Computed values

With r2SCAN, we obtain for an O atom (bonded to 1 In and 3 Zn; 3.21 Å from the defect) at an O vacancy holding one H (charge -1; as H on metal; the missing O was bonded to 2 In and 1 Ga; nearest metals Zn at 1.7 Å, In at 2.0 Å, In at 2.5 Å, Zn at 3.0 Å and Ga at 3.5 Å) in amorphous InGaZnO4 quenched at 270 K/ps (remark: such values missed their lab check; a learned potential made the glass; it may ionize in a larger cell; metals trap two of the electrons, and in HSE06 such forms are almost never as stable as charge +1; the sign means little, as η is near 1) a ¹⁷O NMR quadrupolar coupling parameter C_Q of 2.25 MHz and a quadrupolar asymmetry of 0.94.

With rev-vdW-DF2//r2SCAN+rVV10, we obtain for the ligand transfer F* + AlCl(CH3)2 → CH3* + AlFCl(CH3), which hands CH3 to a top Al atom (originally bonded to 5 F) on 5-fold site of α-AlF3(01-12) (1.92 nm² surface cell) (remark: not checked against measurements) a ΔE_ads before reaction (negative if bound) of -1.89 eV, a reaction energy from the separated reactants to the separated products of 0.80 eV, a reaction energy from the separated reactants to the adsorbed products, before desorption of -1.59 eV and a product desorption energy of 2.39 eV.

With PBEsol ΔSCF on r2SCAN+rVV10 geometries, we obtain for an S atom (bonded to 4 Mo of the surface) of reacted SF6 (split into S (on Mo) and 6 × F (on Mo)) on clean Mo(110) (areal coverage of 0.89 per square nanometer) (remark: its lab check passed, but had no case like this; other products may be lower) a S 2p3/2 BE (vs. EF, one-point calibration to experiment) of 161.74 eV.

Calculations on the gas-phase reaction Al(C2H5)3 → AlH(C2H5)2 + C2H4 with transition-state theory on PBE0-D3(BJ) with Lindemann falloff (remark: the same calculation in ωB97M-V missed its lab check on main-group rates; the saddle lies below the separated products) yield a log10 k (s⁻¹) at 300 °C in 100 Pa N2 of 1.6.

With HSE06, we obtain for an Al–vacancy defect pair (AlHf–VO) in monoclinic HfO2 (charge 0, spin 1/2, on the O site with 3 Hf at a mean 2.08 Å, about C1 symmetry, nucleus: Hf with 7 O at 2.05 to 2.25 Å, 3.38 Å from the atom with the most spin) a Voronoi spin population of the atom of 0.007 electrons, an integrated s spin density inside the atomic PAW sphere of 0.001 electrons and a d-projected spin magnetization within the atom's PAW sphere of 0.006 electrons.

Calculations on a C atom (bonded to O and Mo, and to Co of the surface) of intact adsorbed Mo(CO)6 on Si-terminated bare CoSi2(111) surface (outermost trilayer Si-Co-Si) (areal coverage of 0.91 per square nanometer) with PBEsol ΔSCF on r2SCAN+rVV10 geometries (remark: not checked against measurements; at best metastable, as a reacted form is lower) yield a chemical shift ΔEb of the C 1s photoelectron line after adding the work function of the surface without adsorbates, taking C attached to O and Mo in gas-phase Mo hexacarbonyl as zero of -2.91 eV.

With HSE06, we obtain for Heusler LiIrGa2 (crystal structure from r2SCAN) a resistivity–mean free path product, constant-λ approximation of 8.41 ×10⁻¹⁶ Ω m².

With HSE06 on r2SCAN geometries, we obtain for an O atom (neighbours Ga at 1.97 Å (which has 5 O), Zn at 1.97 Å (4 O), In at 2.07 Å (4 O), In at 2.56 Å (4 O); 2.75 Å from the defect) at an O vacancy (charge +1; the missing O was bonded to 3 In and 1 Zn; nearest metals Zn at 1.9 Å, In at 2.0 Å, In at 2.4 Å, In at 2.7 Å and Zn at 3.5 Å) in In-Ga-Zn oxide (amorphous, 2:1:1 metal atomic ratio) (remark: not checked against measurements; a learned potential made the glass; this form is never the stable one in HSE06) a ¹⁷O Fermi contact term of -46.5 MHz, a smallest-magnitude ¹⁷O A-tensor principal component of -32.3 MHz, an intermediate-magnitude principal component of the oxygen-17 hyperfine interaction of -33.2 MHz and a principal ¹⁷O hyperfine coupling constant of largest magnitude of -74.2 MHz.

With rev-vdW-DF2, we obtain for RuH(PF2)* → Ru(PF2)* + H* on Ru(0001) (remark: this method puts whole depositions too far uphill) a surface reaction energy ΔE, each adsorbate in its own cell of 0.01 eV.

With HSE06 on r2SCAN+rVV10 geometries, we obtain for the tetragonal polymorph of Hf0.5Zr0.5O2 (P42/nmc) with 12.5% of its cation sites taken by Y and 12.5% by Nb (σ = 0, single SQS configuration, Hf12Zr12Y4Nb4O64) (remark: not checked against measurements) a calculated E_gap (counting any defect levels) of 4.82 eV.

With CCSD(T)//ωB97X-D3(BJ), we obtain for the gas-phase EI fragmentation MoO2ClBr + e⁻ → [MoO2Cl]⁺ + Br + 2e⁻ (remark: not checked against measurements; some of this molecule's thresholds have a large triples correction) a thermochemical threshold Eth(0 K) of 12.86 eV.

With HSE06, we obtain for Cl on Se's site in free-standing monolayer InSe (remark: a shallow level, mostly set by the cell's size; depends on the cell's size; such values missed their lab check) a trap level Et − Ev (1+/0) of 1.86 eV, a trap depth Ec − Et (1+/0) of 0.41 eV and a vacuum-aligned ε(+1/0) of -4.57 eV.

Calculations on gas-phase negative ion formation via e⁻ + AsHI → AsH⁻ + I with PBE0-D3(BJ)//ωB97X-D3(BJ) (remark: not checked against measurements) yield a thermochemical threshold Eth(0 K) of 1.14 eV.

With RPBE//r2SCAN+rVV10, we obtain for the reaction Y* + F* + H2(g) → YH* + HF(g) at a top Y atom (originally bonded to 8 F) on YF3(010) (1.66 nm² surface cell) (remark: not checked against measurements) a ligand uptake energy (negative = exothermic) of 2.18 eV.

Calculations on an adsorbed Al atom on the Al termination of D0_22-ordered Al3Nb(101) (non-reconstructed surface, lowest-γ termination) with RPBE (remark: not checked against measurements; this ideal face wouldn't be stable in equilibrium) yield an effective formation energy at 300 °C relative to the stoichiometric bulk crystal of 0.32 eV.

Calculations on an O vacancy with 2 N in place of 2 O beside it near the interface of amorphous HfO2 on amorphous In3GaZn2O8 (0.5 Å into the amorphous In3GaZn2O8 from interface 1) with HSE06 (remark: one site in one model) yield a net magnetic moment (spin only) in charge state 0 of 0.00 μB.

With RPBE on r2SCAN geometries, we obtain for Ag migration by the interstitial mechanism in WN (Pm-3m) (remark: not checked against measurements) an Em (3D) of 3.70 eV, a highest saddle-point energy along the Ag diffusion path relative to bulk Ag of 8.73 eV, a true interstitial energy above the ground-state configuration on a host lattice site of 0.81 eV and a diffusion barrier between interstitial sites, excluding paths that rest on a host atom's site of 2.89 eV.

Calculations on a two-atom system of uncharged Tc and Hf in free space (head-on impact, CM-frame energies, lowest electronic state obtained) with scalar-relativistic r2SCAN (remark: not checked against measurements; r2SCAN's free Tc atom has a configuration that isn't the lowest in CCSD(T); lacks spin-orbit coupling, which matters here) yield a r_min at 1 eV of 1.665 Å, a r_min at 3 eV of 1.614 Å, a r_min at 10 eV of 1.505 Å, a r_min at 30 eV of 1.351 Å and a r_min at 100 eV of 1.138 Å.

Calculations on O-covered Al(110) at a coverage of 1.1 O atoms/nm², starting from the clean surface (0.90 nm² surface cell) with r2SCAN+rVV10 yield a mean QTAIM (Bader) atomic charge in the starting surface, surface Al subsequently bonded to 1 added O of -0.02 e, an avg. Bader partial charge, surface Al carrying 1 added O, after modification of 0.69 e, a mean Al–Al back-bond length before modification, for back bonds that stay intact, surface Al bonded to 1 of the added O of 2.801 Å and a final mean length of surviving Al–Al back bonds at surface Al coordinated by 1 added O of 2.834 Å.

Calculations on the transition state of the gas-phase ligand exchange SiCl(CH3)3 + Al(CH3)3 → Si(CH3)4 + Al(CH3)2Cl (singlet path) with ωB97X-D3(BJ) yield an imag. freq. (abs. value) of 255 1/cm and an overall charge on the first reactant's atoms by Hirshfeld (stockholder) partitioning of 0.12 e.

With B2GP-PLYP-D3(BJ)//ωB97X-D3(BJ), we obtain for the removal of one hydrogen atom from an isolated CHFClBr molecule to leave CFClBr (remark: not checked against measurements) a BDE(0 K) of 4.02 eV.

Calculations on a surface Al atom (bonded to 6 Ru and Al, and to O of the adsorbate; 0.1 Å above the adsorbate-free surface's top heavy atom) beside reacted NO (split into N (on Al and Ru) and O (on Al and Ru)) on RuAl(110) (clean surface) (areal coverage of 1.00 per square nanometer) with r2SCAN+rVV10 (remark: other products may be lower) yield a minimum bond distance r_min(Al–Ru) of 2.54 Å, a largest bonded Al–Ru distance of 2.66 Å, an internuclear distance of the aluminum-aluminum bond of 2.96 Å and a bond length between surface Al and adsorbate O of 1.83 Å.

Calculations on a wurtzite-type Al0.67Sc0.33N(0001) capacitor with Ti-terminated TiN(111) electrodes at zero bias (8 cation planes thick, ordered alloy with zigzag chains of the rarer cation, at -1% biaxial strain, rock-salt TiN strained to fit the film, abrupt single-domain model) with RPBE on r2SCAN+rVV10 geometries (remark: the same calculation in HSE06 missed its lab check; the electrode is strained by up to 6.5%) yield an electron injection barrier at the electrode from which the polarization points away of 0.73 eV, an n-type Schottky barrier with polarisation pointing towards the interface of 1.77 eV, a p-type SBH (polarization away from the interface) of 2.45 eV and a depth of the valence-band maximum below the electrode Fermi level (P toward the interface) of 1.40 eV.

Calculations on a Ni substitutional on Al (NiAl) in IrAl (Pm-3m) with r2SCAN (remark: it's magnetic in only some functionals) yield a defect relaxation volume (216-site supercell) of -2.6 Å^3, a distance from the point-defect atom to the closest iridium atom of 2.61 Å, a QTAIM charge of the Ni defect atom of 0.27 e and a Ni defect site moment along the supercell's total magnetic moment of 0.68 μB.

Calculations on the etch step (*O)2GeF2 + HF(g) → (*O)GeF3 + *OH (HF breaking the Ge-O back bond; once the site has reacted with 1 HF; Ge in place of the reacting Si atom) on α-cristobalite SiO2(101) with 4.9 single silanols per nm² (1.63 nm² cell) with transition-state theory on r2SCAN+rVV10 (remark: this method missed its lab check on barriers) yield a decadic logarithm of the barrier-crossing frequency per vacant site in s⁻¹ from the gas at 1 Torr and 250 °C of 1.1, a decadic logarithm of the barrier-crossing frequency per vacant site in s⁻¹ from the gas at 1 Torr and 600 °C of 1.5, a log10 of the elementary-step rate constant in s⁻¹ from the adsorbed state at T = 25 °C of -0.2, a log10 of the elementary-step rate constant in s⁻¹ from the adsorbed state at T = 250 °C of 5.1 and a log10 of the elementary-step rate constant in s⁻¹ from the adsorbed state at T = 600 °C of 7.9.

Calculations on H_i defect in amorphous In-Zn oxide, cation ratio In:Zn = 1:1 (avg. over sites) with HSE06 (relaxed in HSE06) (remark: a learned potential made the glass; not checked against measurements; only 6 of 28 sites gave a value; in r2SCAN it would probably ionise first at some sites; a larger cell would probably lower r2SCAN's barrier at most sites) yield a minimum barrier for a single hop converting M–H to hydroxyl, q = -1 of 0.89 eV.

With ωB97M-V//r2SCAN+rVV10, we obtain for SiMe(NMe2)3 adsorbed on hydroxylated α-Al2O3(0001), with 15.3 bridging OH per nm² (coverage 0.73 per nm², intact) (remark: not checked against measurements) an Ead (negative values indicate attraction to the surface) of -0.91 eV.

Calculations on O interstitial near the amorphous SiO2/amorphous InGaZnO4 interface (2.9 Å into the amorphous InGaZnO4 from interface 2, bonded to 2 O + 1 Zn at charge +2, bonded to 1 In + 1 Si + 2 Zn at charge -2) with HSE06 (remark: one site in one model; shallow levels aren't counted; includes a wider rearrangement of the stack; its depth differs with its charge) yield a thermodynamically stable charge state with EF at the valence band maximum of amorphous InGaZnO4 of 2 e and a stable charge state with the Fermi level at the conduction band minimum of a-InGaZnO4 of -2 e.

Calculations on gaseous ZrI3⁻ (triplet, anion of: zirconium triiodide) with B2GP-PLYP-D3(BJ)//ωB97X-D3(BJ) (remark: the singlet is spin-contaminated, so the true gap may differ much; a ground state's spin is unsure) yield an E(singlet) − E(triplet) of 0.14 eV.

Calculations on splitting of chemisorbed CHNH2 into adsorbed CHNH and a hydrogen adatom on Si-terminated C54-type TiSi2(111) with rev-vdW-DF2 (remark: this method missed its lab check) yield an activation barrier relative to the adsorbed reactant of 1.01 eV.

With RPBE ΔSCF on r2SCAN+rVV10 geometries, we obtain for a C atom (bonded to 3 C and Pt) of intact adsorbed Pt(MeCp)Me3 on Ir(111), with a quarter layer of O in fcc hollows (2×2) (coverage 0.98 per nm²) (remark: not checked against measurements) a core-level C 1s binding-energy shift (relative to C bonded to 3 C and Pt in gaseous Pt(MeCp)Me3, after adding the adsorbate-free surface's work function) of -0.24 eV.

With LDA, we obtain for perovskite SrTiO3 with 4 Ca for Sr in 8 formula units (one quasi-random cell, (001) film at -2% biaxial strain, space group P42mc, pseudocubic axes a ≤ b) (remark: not checked against measurements; for one orientation of the dopants) a lattice parameter a of 3.746 Å, a b-axis length of 3.746 Å, a lattice parameter c of 3.951 Å and a V/Z of 55.45 Å^3.